Calculated properties

Formula & Space group & Case & Theory & Volume [Å3/atom] \\
\hline
ordered Sn$_{0.75}$Si$_{0.25}$O$_{2}$ & P2/m & at 5 gigapascals & r2SCAN & 10.8 \\